1. InGaAlAs3, (11-20) film, about 8 Å thick (on the ordered crystal's own axes), with N for the outermost As: DFT (LDA) electron affinity 4.40 eV